We ran LDA on monoclinic Hg2SeS in P21/m, No. 11 (remark: doubtful) and found that its hole mass (harmonic mean over directions) is 0.696 m_e. When Ca4AlGa3As4O4 in Cm is calculated with r2SCAN, the hole mass (harmonic mean over directions) is 0.250 m_e and the energy of mixing from CaAlAsO and CaGaAsO in the P63mc structure is 0.859 meV/atom. We ran PBEsol on YSc3Al2N6 in Pm and found that its hole mass (harmonic mean over directions) is 0.458 m_e and its energy of mixing from YSc5N6 and YAl5N6 in the P2/m structure is 90.33 meV/atom. When monoclinic K2CdCl4 in C2/m, No. 12 is calculated with PBEsol (remark: doubtful), the hole mass (harmonic mean over directions) is 1.392 m_e. We ran PBEsol on chalcopyrite ZnSiSb2 and found that its hole mass (harmonic mean over directions) is 0.088 m_e, its shear modulus (Hill average) is 32.12 GPa, its Young's modulus (Hill average) is 81.07 GPa, its elastic constant C11 is 86.64 GPa and its elastic constant C12 is 41.39 GPa. When orthorhombic InGaSe3 in Cmc21, No. 36 is calculated with r2SCAN+rVV10, the hole mass (harmonic mean over directions) is 0.621 m_e. We ran r2SCAN+D3(BJ) on Al5In3Se8 in Cm and found that its hole mass (harmonic mean over directions) is 0.410 m_e and its energy of mixing from InSe and AlSe in the P63/mmc structure is -7.970 meV/atom. We ran AM05 on orthorhombic Al2MnWO8 in Cmmm, No. 65 (remark: doubtful: the gap is so narrow that the bands may be inverted) and found that its hole mass (harmonic mean over directions) is 1.743 m_e.